Relaxed structures from a DFT study of the reaction Sn-O-H* + Zr(NMe2)4 → Sn-O-Zr(NMe2)3* + HNMe2 (next cycle's ligand exchange; following O-H* + SnCl4 → O-SnCl3* + HCl and then O-SnCl3* + H2O → O-SnCl2(OH)* + HCl and then O-SnCl2(OH)* + H2O → O-SnCl(OH)2* + HCl and then O-SnCl(OH)2* + H2O → O-Sn(OH)3* + HCl; the grafted Sn is bonded to one O and one OH of the surface) on α-cristobalite SiO2(101) with 4.9 single silanols per nm²

They can include metastable forms, forms that only their symmetry keeps from distorting, and reference structures, such as a clean host or a free molecule. Many lattices were held, and may come from another functional. Learned potentials proposed many of the starting structures, and made any amorphous part.

A slab (18 H, 67 O, 32 Si and 1 Sn atoms), relaxed in r2SCAN+rVV10 with the first 40 atoms held:
118
Lattice="12.8567 0 0 -2.0524 12.6918 0 0 0 30" pbc="T T F"
H 7.08 2.814 6
H 3.353 5.987 6
H -0.375 9.16 6
H 8.755 12.333 6
H 1.73 0.184 6.474
H 10.859 3.357 6.474
H 7.132 6.53 6.474
H 3.405 9.703 6.474
O 5.86 1.102 7.332
O 2.133 4.275 7.332
O 11.262 7.448 7.332
O 7.535 10.621 7.332
Si 6.589 2.542 7.355
Si 2.862 5.715 7.355
Si -0.866 8.888 7.355
Si 8.264 12.061 7.355
Si 2.254 0.294 7.843
O 9.266 0.518 7.774
Si 11.383 3.467 7.843
O 5.539 3.691 7.774
Si 7.656 6.64 7.843
O 1.812 6.864 7.774
Si 3.929 9.813 7.843
O 10.942 10.037 7.774
O 0 2.816 7.898
O 9.129 5.989 7.898
O 5.402 9.162 7.898
O 1.675 12.335 7.898
Si 5.232 0.017 8.345
O 2.383 1.84 8.29
Si 1.505 3.19 8.345
O 11.512 5.013 8.29
Si 10.634 6.363 8.345
O 7.785 8.186 8.29
Si 6.907 9.536 8.345
O 4.058 11.358 8.29
O 7.806 2.577 8.414
O 4.078 5.75 8.414
O 0.351 8.923 8.414
O 9.48 12.096 8.414
Si 9.109 1.721 8.849
Si 1.649 8.064 8.85
Si 10.78 11.238 8.849
O 10.409 2.677 8.866
Si 5.377 4.892 8.854
O 6.68 5.848 8.866
O 2.954 9.02 8.868
O -0.773 12.193 8.866
O 5.246 0.661 9.829
O 1.543 3.841 9.818
O 10.639 7.007 9.826
O 6.927 10.158 9.836
O 8.944 1.132 10.349
O 5.183 4.31 10.348
O 1.434 7.476 10.338
O 10.576 10.655 10.339
O 0.114 2.156 11.221
Si 4.586 0.408 11.277
Si 0.882 3.583 11.261
O 9.215 5.356 11.278
Si 10 6.773 11.288
O 5.498 8.49 11.289
Si 6.303 9.889 11.295
O 1.8 11.66 11.254
O -0.147 4.777 11.6
O 5.277 11.102 11.649
O 3.573 1.597 11.662
O 8.991 7.981 11.651
Si 9.464 1.366 11.866
Si 5.689 4.505 11.876
Si 1.952 7.655 11.86
Si -1.743 10.857 11.853
O 3.419 7.012 12.04
O -0.278 10.202 12.022
O 10.924 0.739 12.128
O 7.158 3.867 12.08
O 9.56 2.927 12.237
O 2.106 9.218 12.249
O -1.593 12.424 12.218
O 5.816 6.065 12.268
O 5.786 0.435 12.381
Si 12.481 1.105 12.36
O 2.042 3.605 12.386
Si 8.688 4.285 12.379
O 11.186 6.782 12.385
Si 4.945 7.42 12.388
O 7.461 9.941 12.419
Si 1.253 10.59 12.354
Si 5.077 12.305 12.69
O 8.404 0.579 12.823
Si 3.355 2.752 12.792
O 4.653 3.718 12.838
Si -0.368 5.901 12.75
O 0.916 6.886 12.835
Si 8.81 9.114 12.805
O 10.072 10.119 12.838
O -0.139 1.773 13.827
O 1.428 11.239 13.813
O 8.809 4.898 13.873
O 5.176 8.016 13.87
H 0.771 1.738 14.162
O 2.999 2.12 14.236
H 9.695 5.094 14.205
O -0.71 5.187 14.17
O 4.742 11.658 14.197
H -0.361 4.3 14.318
O 8.676 8.486 14.286
H 4.516 8.548 14.36
H 7.926 7.906 14.452
H 5.278 10.903 14.483
H 3.675 1.593 14.717
H 5.754 0.95 15.283
Sn 2.662 11.344 15.313
O 4.887 0.615 15.539
O 3.7 9.651 15.459
H 3.37 9.172 16.23
O 1.675 10.947 16.958
H 1.275 11.729 17.354

A slab (8 C, 42 H, 4 N, 67 O, 32 Si, 1 Sn and 1 Zr atoms), relaxed in r2SCAN+rVV10 with the first 40 atoms held:
155
Lattice="12.8567 0 0 -2.0524 12.6918 0 0 0 30" pbc="T T F"
H 7.08 2.814 6
H 3.353 5.987 6
H -0.375 9.16 6
H 8.755 12.333 6
H 1.73 0.184 6.474
H 10.859 3.357 6.474
H 7.132 6.53 6.474
H 3.405 9.703 6.474
O 5.86 1.102 7.332
O 2.133 4.275 7.332
O 11.262 7.448 7.332
O 7.535 10.621 7.332
Si 6.589 2.542 7.355
Si 2.862 5.715 7.355
Si -0.866 8.888 7.355
Si 8.264 12.061 7.355
Si 2.254 0.294 7.843
O 9.266 0.518 7.774
Si 11.383 3.467 7.843
O 5.539 3.691 7.774
Si 7.656 6.64 7.843
O 1.812 6.864 7.774
Si 3.929 9.813 7.843
O 10.942 10.037 7.774
O 0 2.816 7.898
O 9.129 5.989 7.898
O 5.402 9.162 7.898
O 1.675 12.335 7.898
Si 5.232 0.017 8.345
O 2.383 1.84 8.29
Si 1.505 3.19 8.345
O 11.512 5.013 8.29
Si 10.634 6.363 8.345
O 7.785 8.186 8.29
Si 6.907 9.536 8.345
O 4.058 11.358 8.29
O 7.806 2.577 8.414
O 4.078 5.75 8.414
O 0.351 8.923 8.414
O 9.48 12.096 8.414
Si 1.643 8.065 8.842
Si 10.779 11.238 8.85
Si 9.11 1.72 8.853
O 10.409 2.678 8.866
Si 5.377 4.893 8.857
O 6.682 5.846 8.867
O 2.956 9.01 8.87
O -0.773 12.191 8.867
O 5.251 0.635 9.839
O 1.558 3.836 9.818
O 10.681 6.992 9.828
O 6.932 10.162 9.838
O 1.362 7.47 10.314
O 10.553 10.663 10.339
O 8.951 1.152 10.359
O 5.187 4.339 10.367
O 0.197 2.07 11.196
O 9.25 5.283 11.213
O 5.538 8.443 11.226
Si 4.648 0.341 11.311
Si 0.923 3.516 11.259
Si 10.033 6.701 11.27
Si 6.329 9.858 11.305
O 1.855 11.596 11.275
O -0.15 4.67 11.619
O 9.009 7.888 11.636
O 3.625 1.529 11.706
O 5.296 11.03 11.725
Si 1.922 7.617 11.816
Si -1.733 10.809 11.847
Si 9.467 1.343 11.884
Si 5.676 4.508 11.903
O 3.395 6.955 11.881
O -0.267 10.152 11.946
O 10.949 0.748 12.109
O 7.158 3.904 12.106
O 9.547 2.903 12.302
Si 4.886 7.417 12.296
O 2.094 9.154 12.27
O -1.599 12.361 12.283
O 5.854 0.377 12.395
Si 12.509 1.067 12.357
O 2.083 3.56 12.379
Si 8.702 4.275 12.362
O 5.766 6.063 12.357
O 11.194 6.679 12.398
O 7.505 9.853 12.412
Si 1.253 10.547 12.371
Si -0.347 5.811 12.749
O 8.442 0.536 12.834
Si 3.383 2.689 12.814
O 0.928 6.808 12.811
Si 8.842 9.019 12.789
O 10.102 10.031 12.831
Si 5.124 12.228 12.799
O 4.663 3.69 12.864
O -0.109 1.788 13.804
O 8.87 4.995 13.822
O 4.918 8.098 13.771
O 1.341 11.186 13.819
H 0.807 1.764 14.13
H 4.193 8.687 14.103
H 9.773 5.023 14.167
O -0.627 5.104 14.193
H 8.523 7.369 14.233
O 8.701 8.318 14.245
O 2.998 2.101 14.265
H -0.394 4.167 14.251
O 4.945 11.667 14.318
H 4.572 10.778 14.466
H 3.595 1.451 14.73
H 2.789 5.192 14.812
H 2.058 6.795 15.038
H 4.45 6.879 15.109
H 5.473 0.487 15.169
O 3.329 9.549 15.314
C 2.655 6.019 15.52
O 4.595 0.417 15.569
H -0.332 10.762 15.739
Sn 2.09 11.15 15.674
H 6.13 9.228 15.874
H 4.866 4.653 15.967
N 3.952 6.575 15.953
H 2.112 5.652 16.394
O 0.314 10.765 16.456
C 4.782 5.544 16.6
H 7.328 8.274 16.74
H 5.777 5.947 16.793
C 6.565 9.055 16.867
H 4.897 11.533 16.874
Zr 3.653 8.649 17.102
H 7.081 9.977 17.169
H 0.435 8.582 17.33
H 4.329 5.25 17.55
N 3.029 10.848 17.63
C 4.245 11.676 17.741
H 6.048 0.05 17.802
H 0.327 6.878 17.849
N 5.549 8.66 17.834
C 0.735 7.869 18.103
N 2.177 7.826 18.234
H 4.809 11.396 18.64
H 1.248 10.539 18.719
C 2.173 11.108 18.793
H 1.917 12.175 18.867
H 0.263 8.186 19.046
H 2.224 5.908 19.13
H 6.813 7.501 19.076
C 6.123 8.359 19.125
C 2.607 6.93 19.287
H 3.702 6.858 19.324
H 6.698 9.215 19.51
H 2.697 10.825 19.716
H 5.347 8.13 19.861
H 2.263 7.263 20.279

A slab (8 C, 42 H, 4 N, 67 O, 32 Si, 1 Sn and 1 Zr atoms), relaxed in r2SCAN+rVV10 with the first 40 atoms held:
155
Lattice="12.8567 0 0 -2.0524 12.6918 0 0 0 30" pbc="T T F"
H 7.08 2.814 6
H 3.353 5.987 6
H -0.375 9.16 6
H 8.755 12.333 6
H 1.73 0.184 6.474
H 10.859 3.357 6.474
H 7.132 6.53 6.474
H 3.405 9.703 6.474
O 5.86 1.102 7.332
O 2.133 4.275 7.332
O 11.262 7.448 7.332
O 7.535 10.621 7.332
Si 6.589 2.542 7.355
Si 2.862 5.715 7.355
Si -0.866 8.888 7.355
Si 8.264 12.061 7.355
Si 2.254 0.294 7.843
O 9.266 0.518 7.774
Si 11.383 3.467 7.843
O 5.539 3.691 7.774
Si 7.656 6.64 7.843
O 1.812 6.864 7.774
Si 3.929 9.813 7.843
O 10.942 10.037 7.774
O 0 2.816 7.898
O 9.129 5.989 7.898
O 5.402 9.162 7.898
O 1.675 12.335 7.898
Si 5.232 0.017 8.345
O 2.383 1.84 8.29
Si 1.505 3.19 8.345
O 11.512 5.013 8.29
Si 10.634 6.363 8.345
O 7.785 8.186 8.29
Si 6.907 9.536 8.345
O 4.058 11.358 8.29
O 7.806 2.577 8.414
O 4.078 5.75 8.414
O 0.351 8.923 8.414
O 9.48 12.096 8.414
Si 1.646 8.066 8.843
Si 9.106 1.718 8.858
O 10.408 2.673 8.867
Si 5.378 4.895 8.861
O 6.684 5.845 8.864
O 2.955 9.014 8.869
Si 10.779 11.238 8.851
O -0.774 12.193 8.865
O 5.242 0.66 9.828
O 1.546 3.829 9.821
O 10.65 6.996 9.83
O 6.978 10.157 9.83
O 1.388 7.475 10.323
O 10.571 10.663 10.343
O 8.923 1.147 10.365
O 5.18 4.371 10.378
O 0.084 2.145 11.211
O 5.545 8.437 11.205
O 1.76 11.652 11.207
Si 4.578 0.387 11.274
Si 0.876 3.559 11.257
O 9.245 5.297 11.256
Si 10.008 6.729 11.283
Si 6.322 9.854 11.266
O -0.15 4.763 11.583
O 8.981 7.921 11.648
O 5.275 11.054 11.574
O 3.585 1.59 11.668
Si 1.908 7.659 11.836
Si 9.4 1.331 11.906
Si 5.645 4.553 11.923
Si 11.077 10.864 11.868
O 3.388 7.04 11.984
O 7.125 3.945 12.13
O -0.313 10.228 12.065
O 10.882 0.75 12.153
O 9.464 2.885 12.33
O 2.03 9.216 12.259
O -1.648 12.427 12.252
O 5.775 0.36 12.373
Si 12.439 1.117 12.369
O 2.021 3.573 12.392
Si 8.671 4.292 12.398
O 5.742 6.102 12.388
O 11.183 6.748 12.396
Si 4.899 7.481 12.353
O 7.445 9.878 12.427
Si 1.225 10.632 12.36
Si -0.366 5.867 12.747
Si 5.038 12.196 12.682
O 8.364 0.48 12.836
Si 3.343 2.73 12.809
O 0.911 6.866 12.838
Si 8.801 9.055 12.8
O 10.033 10.1 12.832
O 4.616 3.73 12.854
O 4.993 8.319 13.742
O -0.164 1.817 13.822
O 1.464 11.304 13.789
O 8.857 4.996 13.856
H 5.084 10.444 14.068
O 4.712 11.349 14.094
H 0.746 1.767 14.157
O 2.982 2.094 14.244
H 9.763 5.045 14.193
O -0.69 5.122 14.159
H -0.378 4.212 14.257
H 8.379 7.481 14.323
H 4.17 8.45 14.286
O 8.693 8.391 14.27
H 2.166 8.861 14.41
H 3.644 1.513 14.697
H -0.068 9.098 14.884
H -0.976 7.594 15.043
O 2.847 9.132 15.041
Sn 2.714 11.218 15.344
O 4.818 0.526 15.403
H 4.109 6.054 15.427
H 2.342 6.149 15.621
C -0.523 8.418 15.614
H 5.354 0.894 16.112
H -1.367 8.952 16.09
H 5.242 9.314 16.082
C 3.285 6.023 16.161
H 0.341 10.722 16.341
H 5.871 10.92 16.538
H 3.293 5.013 16.603
N 0.442 7.936 16.573
O 1.236 10.742 16.697
H -0.436 6.023 16.769
C 5.202 10.101 16.837
N 3.824 10.563 17.049
N 3.427 7.049 17.176
H 5.549 6.952 17.256
Zr 2.213 8.718 17.312
C -0.121 6.875 17.392
H 5.595 9.68 17.77
C 4.663 6.887 17.911
H 4.515 12.376 17.945
H -0.998 7.213 17.969
H 0.621 6.504 18.109
C 3.812 11.55 18.137
H 2.809 11.959 18.27
H 4.706 5.907 18.414
H 4.763 7.654 18.687
H 4.111 11.072 19.077
H 1.022 10.734 19.254
N 1.98 8.862 19.369
H 2.755 6.976 19.879
C 1.322 9.991 19.998
C 2.299 7.848 20.353
H 0.414 9.675 20.537
H 1.973 10.492 20.735
H 1.395 7.508 20.884
H 2.996 8.224 21.122

A slab (8 C, 42 H, 4 N, 67 O, 32 Si, 1 Sn and 1 Zr atoms), relaxed in r2SCAN+rVV10 with the first 40 atoms held:
155
Lattice="12.8567 0 0 -2.0524 12.6918 0 0 0 30" pbc="T T F"
H 7.08 2.814 6
H 3.353 5.987 6
H -0.375 9.16 6
H 8.755 12.333 6
H 1.73 0.184 6.474
H 10.859 3.357 6.474
H 7.132 6.53 6.474
H 3.405 9.703 6.474
O 5.86 1.102 7.332
O 2.133 4.275 7.332
O 11.262 7.448 7.332
O 7.535 10.621 7.332
Si 6.589 2.542 7.355
Si 2.862 5.715 7.355
Si -0.866 8.888 7.355
Si 8.264 12.061 7.355
Si 2.254 0.294 7.843
O 9.266 0.518 7.774
Si 11.383 3.467 7.843
O 5.539 3.691 7.774
Si 7.656 6.64 7.843
O 1.812 6.864 7.774
Si 3.929 9.813 7.843
O 10.942 10.037 7.774
O 0 2.816 7.898
O 9.129 5.989 7.898
O 5.402 9.162 7.898
O 1.675 12.335 7.898
Si 5.232 0.017 8.345
O 2.383 1.84 8.29
Si 1.505 3.19 8.345
O 11.512 5.013 8.29
Si 10.634 6.363 8.345
O 7.785 8.186 8.29
Si 6.907 9.536 8.345
O 4.058 11.358 8.29
O 7.806 2.577 8.414
O 4.078 5.75 8.414
O 0.351 8.923 8.414
O 9.48 12.096 8.414
Si 1.645 8.065 8.843
Si 9.106 1.718 8.859
O 10.408 2.673 8.867
Si 5.377 4.895 8.861
O 6.684 5.845 8.864
O 2.955 9.014 8.87
Si 10.78 11.239 8.85
O -0.774 12.193 8.865
O 5.244 0.662 9.826
O 1.547 3.826 9.823
O 10.651 6.994 9.831
O 6.98 10.158 9.83
O 1.386 7.473 10.322
O 10.572 10.662 10.342
O 8.922 1.147 10.365
O 5.177 4.374 10.378
O 0.076 2.15 11.215
O 5.543 8.437 11.197
O 1.753 11.658 11.199
Si 4.577 0.389 11.271
Si 0.876 3.56 11.26
O 9.244 5.297 11.257
Si 10.007 6.729 11.283
Si 6.321 9.855 11.264
O -0.144 4.769 11.585
O 8.982 7.923 11.647
O 5.274 11.054 11.571
O 3.588 1.595 11.664
Si 1.906 7.664 11.834
Si 9.395 1.33 11.907
Si 5.641 4.558 11.924
Si 11.077 10.866 11.868
O 3.384 7.043 11.986
O 7.119 3.949 12.129
O -0.314 10.23 12.07
O 10.878 0.751 12.157
O 2.031 9.222 12.249
O -1.65 12.43 12.25
O 9.458 2.885 12.331
Si 4.896 7.487 12.348
O 5.771 0.356 12.373
Si 12.435 1.118 12.371
O 2.017 3.567 12.4
Si 8.665 4.292 12.398
O 5.738 6.108 12.389
O 11.18 6.747 12.399
O 7.442 9.874 12.427
Si 1.225 10.637 12.355
Si -0.364 5.873 12.749
Si 5.035 12.192 12.684
O 8.36 0.478 12.837
Si 3.344 2.728 12.81
O 0.907 6.879 12.841
Si 8.801 9.056 12.799
O 10.03 10.104 12.831
O 4.61 3.736 12.855
O 4.987 8.338 13.73
O -0.167 1.813 13.826
O 1.474 11.31 13.781
O 8.851 4.995 13.857
H 5.063 10.424 14.045
O 4.708 11.336 14.089
H 0.745 1.761 14.157
O 2.991 2.081 14.243
H -0.377 4.211 14.249
H 9.756 5.046 14.194
O -0.678 5.126 14.162
H 8.373 7.487 14.323
O 8.701 8.391 14.27
H 4.163 8.456 14.277
H 2.147 8.868 14.409
H 3.657 1.497 14.688
O 2.839 9.128 15.032
H -0.278 9.222 15.025
H -1.021 7.625 15.103
H 4.154 6.136 15.306
Sn 2.719 11.213 15.341
O 4.853 0.523 15.398
H 2.395 6.382 15.426
C -0.633 8.45 15.719
C 3.295 6.134 16
H 5.249 9.288 16.071
H 5.232 0.87 16.212
H 11.353 8.859 16.263
H 0.351 10.757 16.345
H 3.183 5.098 16.36
H 5.885 10.888 16.543
N 0.418 8.011 16.602
H -0.15 5.968 16.679
O 1.248 10.753 16.694
C 5.211 10.07 16.832
N 3.834 10.535 17.043
N 3.482 7.062 17.101
H 5.573 6.741 17.247
C 0.045 6.819 17.348
Zr 2.226 8.705 17.303
H 5.599 9.638 17.763
C 4.657 6.714 17.864
H 4.468 12.402 17.866
H 0.854 6.52 18.03
H -0.855 6.982 17.964
C 3.824 11.543 18.113
H 4.584 5.697 18.284
H 2.804 11.889 18.295
H 4.805 7.399 18.704
H 4.207 11.11 19.043
H -0.057 9.25 19.076
N 2.015 8.996 19.34
C 0.696 9.282 19.871
H 4.016 8.883 19.976
H 0.652 10.284 20.331
C 3.01 9.031 20.382
H 0.401 8.555 20.644
H 3.011 9.996 20.919
H 2.844 8.245 21.138

A slab (8 C, 42 H, 4 N, 67 O, 32 Si, 1 Sn and 1 Zr atoms), relaxed in r2SCAN+rVV10 with the first 40 atoms held:
155
Lattice="12.8567 0 0 -2.0524 12.6918 0 0 0 30" pbc="T T F"
H 7.08 2.814 6
H 3.353 5.987 6
H -0.375 9.16 6
H 8.755 12.333 6
H 1.73 0.184 6.474
H 10.859 3.357 6.474
H 7.132 6.53 6.474
H 3.405 9.703 6.474
O 5.86 1.102 7.332
O 2.133 4.275 7.332
O 11.262 7.448 7.332
O 7.535 10.621 7.332
Si 6.589 2.542 7.355
Si 2.862 5.715 7.355
Si -0.866 8.888 7.355
Si 8.264 12.061 7.355
Si 2.254 0.294 7.843
O 9.266 0.518 7.774
Si 11.383 3.467 7.843
O 5.539 3.691 7.774
Si 7.656 6.64 7.843
O 1.812 6.864 7.774
Si 3.929 9.813 7.843
O 10.942 10.037 7.774
O 0 2.816 7.898
O 9.129 5.989 7.898
O 5.402 9.162 7.898
O 1.675 12.335 7.898
Si 5.232 0.017 8.345
O 2.383 1.84 8.29
Si 1.505 3.19 8.345
O 11.512 5.013 8.29
Si 10.634 6.363 8.345
O 7.785 8.186 8.29
Si 6.907 9.536 8.345
O 4.058 11.358 8.29
O 7.806 2.577 8.414
O 4.078 5.75 8.414
O 0.351 8.923 8.414
O 9.48 12.096 8.414
Si 9.105 1.716 8.86
O 10.407 2.674 8.867
Si 5.379 4.893 8.855
O 6.682 5.848 8.865
Si 1.652 8.068 8.85
O 2.956 9.02 8.865
Si 10.777 11.238 8.852
O -0.776 12.192 8.866
O 5.235 0.675 9.82
O 1.521 3.829 9.821
O 10.652 6.997 9.828
O 6.953 10.199 9.811
O 10.553 10.653 10.34
O 8.92 1.141 10.366
O 5.187 4.336 10.359
O 1.463 7.502 10.353
O 0.053 2.164 11.241
O 9.232 5.302 11.249
O 5.506 8.48 11.156
Si 6.275 9.906 11.234
O 1.726 11.683 11.178
Si 4.55 0.416 11.26
Si 0.847 3.579 11.261
Si 9.994 6.734 11.273
O 3.56 1.628 11.642
O -0.167 4.798 11.581
O 8.959 7.928 11.615
O 5.219 11.081 11.575
Si 9.379 1.323 11.913
Si 5.651 4.537 11.899
Si 1.929 7.721 11.886
Si 11.054 10.853 11.868
O 7.127 3.936 12.142
O 3.416 7.147 12.145
O -0.331 10.235 12.063
O 10.859 0.742 12.178
O -1.685 12.417 12.247
O 9.462 2.881 12.322
O 5.773 6.103 12.291
Si 4.973 7.498 12.341
O 2.021 9.28 12.304
O 5.74 0.398 12.365
Si 12.417 1.116 12.388
O 2.002 3.613 12.384
Si 8.675 4.289 12.397
O 11.157 6.777 12.398
O 7.422 9.939 12.371
Si 1.197 10.688 12.36
Si -0.377 5.909 12.742
Si 8.739 9.072 12.744
Si 4.986 12.215 12.699
O 8.329 0.483 12.839
Si 3.321 2.76 12.793
O 4.602 3.756 12.84
O 0.897 6.907 12.833
O 10.015 10.06 12.83
O -0.166 1.787 13.846
O 8.907 4.995 13.849
O 5.253 8.284 13.751
O 1.417 11.432 13.752
H 6.156 8.197 14.098
H 4.888 10.433 14.083
O 4.621 11.373 14.101
H 0.754 1.756 14.158
O 2.953 2.122 14.223
H 9.81 4.945 14.195
O -0.72 5.177 14.156
O 8.36 8.377 14.17
H -0.305 4.324 14.332
H 8.752 7.517 14.363
H 2.265 8.93 14.476
H 3.644 1.567 14.68
H -1.071 7.938 14.932
H -0.385 9.558 15.024
O 2.7 9.316 15.245
O 4.855 0.688 15.33
Sn 2.594 11.382 15.371
C -0.833 8.761 15.629
H 4.033 7.388 15.824
H 11.055 9.131 16.014
H 5.148 1.042 16.176
H 4.966 9.477 16.282
H 0.149 11.136 16.256
H 3.694 5.762 16.445
H -0.571 6.299 16.629
C 3.99 6.786 16.733
N 0.052 8.328 16.681
O 1.022 11.107 16.658
H 5.677 11.04 16.77
C 4.946 10.264 17.038
H 5.012 6.714 17.146
N 3.588 10.805 17.17
C -0.46 7.137 17.335
Zr 1.869 9.037 17.393
N 3.064 7.353 17.695
H 11.41 7.321 17.793
H 5.259 9.818 17.99
H 4.262 12.677 17.951
H 0.212 6.812 18.136
C 3.572 11.854 18.195
H 2.56 12.247 18.314
H 2.652 5.479 18.587
C 2.985 6.494 18.861
H -0.633 9.709 19.054
H 3.893 11.444 19.159
H 3.967 6.382 19.353
N 1.417 9.408 19.378
H 2.282 6.893 19.595
C 0.104 9.784 19.859
H 3.391 9.185 20.062
H 0.087 10.82 20.238
C 2.401 9.472 20.434
H -0.225 9.133 20.686
H 2.479 10.483 20.871
H 2.152 8.789 21.264

A slab (8 C, 42 H, 4 N, 67 O, 32 Si, 1 Sn and 1 Zr atoms), relaxed in r2SCAN+rVV10 with the first 40 atoms held:
155
Lattice="12.8567 0 0 -2.0524 12.6918 0 0 0 30" pbc="T T F"
H 7.08 2.814 6
H 3.353 5.987 6
H -0.375 9.16 6
H 8.755 12.333 6
H 1.73 0.184 6.474
H 10.859 3.357 6.474
H 7.132 6.53 6.474
H 3.405 9.703 6.474
O 5.86 1.102 7.332
O 2.133 4.275 7.332
O 11.262 7.448 7.332
O 7.535 10.621 7.332
Si 6.589 2.542 7.355
Si 2.862 5.715 7.355
Si -0.866 8.888 7.355
Si 8.264 12.061 7.355
Si 2.254 0.294 7.843
O 9.266 0.518 7.774
Si 11.383 3.467 7.843
O 5.539 3.691 7.774
Si 7.656 6.64 7.843
O 1.812 6.864 7.774
Si 3.929 9.813 7.843
O 10.942 10.037 7.774
O 0 2.816 7.898
O 9.129 5.989 7.898
O 5.402 9.162 7.898
O 1.675 12.335 7.898
Si 5.232 0.017 8.345
O 2.383 1.84 8.29
Si 1.505 3.19 8.345
O 11.512 5.013 8.29
Si 10.634 6.363 8.345
O 7.785 8.186 8.29
Si 6.907 9.536 8.345
O 4.058 11.358 8.29
O 7.806 2.577 8.414
O 4.078 5.75 8.414
O 0.351 8.923 8.414
O 9.48 12.096 8.414
Si 1.647 8.067 8.849
Si 10.773 11.238 8.842
Si 9.109 1.719 8.855
O 10.41 2.676 8.866
Si 5.378 4.893 8.857
O 6.683 5.846 8.867
O 2.957 9.014 8.87
O -0.772 12.185 8.871
O 5.248 0.663 9.822
O 1.561 3.823 9.828
O 10.71 6.995 9.822
O 6.922 10.149 9.848
O 1.406 7.502 10.344
O 10.485 10.652 10.314
O 8.957 1.146 10.362
O 5.187 4.335 10.365
O 0.228 2.045 11.218
O 9.308 5.241 11.185
O 1.915 11.565 11.228
Si 4.662 0.336 11.289
Si 0.95 3.494 11.279
Si 10.063 6.673 11.255
O 5.584 8.418 11.274
Si 6.359 9.84 11.333
O 9.013 7.841 11.608
O 3.601 1.477 11.716
O -0.117 4.648 11.656
O -0.262 10.112 11.754
Si -1.736 10.764 11.793
O 5.337 11.009 11.787
Si 9.491 1.319 11.884
Si 5.696 4.479 11.897
Si 1.951 7.627 11.858
O 3.428 6.992 11.954
O 10.972 0.718 12.097
O 7.192 3.893 12.064
O 5.886 0.405 12.341
O 9.571 2.875 12.316
Si 8.733 4.253 12.34
Si 1.203 10.555 12.286
O -1.587 12.306 12.259
Si 12.534 1.02 12.355
O 2.113 3.527 12.398
O 5.767 6.019 12.389
O 11.222 6.676 12.384
Si 4.939 7.411 12.371
O 2.068 9.169 12.36
O 7.565 9.838 12.416
O 8.482 0.502 12.845
Si 3.411 2.649 12.824
O 4.709 3.62 12.846
Si -0.327 5.808 12.765
O 0.954 6.795 12.832
Si 8.882 8.964 12.769
O 10.161 9.959 12.815
Si 5.122 12.243 12.808
O 1.107 11.279 13.699
O -0.084 1.691 13.825
O 8.901 5.002 13.788
O 5.011 8.203 13.772
H 0.835 1.692 14.139
H 9.8 5 14.147
O -0.657 5.129 14.211
H 8.623 7.277 14.182
O 8.766 8.232 14.212
O 3.046 2.063 14.286
H -0.341 4.226 14.339
H 2.986 9.347 14.317
O 4.716 11.792 14.31
H 4.747 7.821 14.668
H 3.652 1.448 14.767
H 3.564 5.767 14.916
H 5.156 11.144 14.903
H 5.421 0.118 15.204
O 2.78 9.559 15.242
H 7.391 10.695 15.284
H 2.358 6.99 15.352
H 6.882 9.027 15.506
H -0.867 11.535 15.517
Sn 1.577 11.201 15.621
O 4.586 0.252 15.693
C 3.208 6.417 15.731
H 5.901 6.018 15.806
C 6.995 9.98 16.022
N 4.264 7.31 16.194
O -0.279 11.372 16.265
H 2.855 5.753 16.535
H 6.093 12.519 16.484
C 5.435 6.56 16.643
N 5.72 10.433 16.564
H 7.754 9.869 16.809
Zr 4.1 9.242 16.998
H 6.192 7.234 17.062
H 1.319 8.496 17.22
C 5.826 11.736 17.207
H 5.175 5.825 17.417
N 2.197 10.406 17.557
H 4.87 12.032 17.657
C 1.28 9.314 17.952
H 0.243 9.664 17.995
H 6.59 11.735 17.998
H 2.804 12.284 18.308
C 2.214 11.42 18.62
H 3.255 6.934 18.82
H 1.198 11.77 18.839
H 1.568 8.921 18.933
N 4.397 8.695 18.977
H 5.571 10.354 19.529
H 2.641 10.998 19.538
C 3.81 7.511 19.567
H 4.582 6.849 19.992
C 5.136 9.451 19.966
H 3.114 7.755 20.388
H 5.962 8.857 20.391
H 4.498 9.761 20.812
